First-principles data

ZrTiSi2 [Pmn21] by GGA-PBE => near-Fermi-level density of states (DOS, window half-width ≈ 0.4 eV) 0.386 states/eV per atom
gallium selenide, atomically thin sheet, two layers, turned 180°, Se over Se by rev-vdW-DF2 => IP 5.8 eV